First-principles data

Al2Ca2Ga(010) (space group C2/m), 6.7 Å thick film by GGA-PBEsol → work function 3.47 eV
AuNb2Ta3(101) (space group P4/mmm), 12.6 Å thick film by r²SCAN → work function 3.59 eV